- triclinic Cr8O21 (P-1): r2SCAN formation energy -1.83 eV atom⁻¹; vs expt.: formation enthalpy -4743.6 kJ/mol (298 K)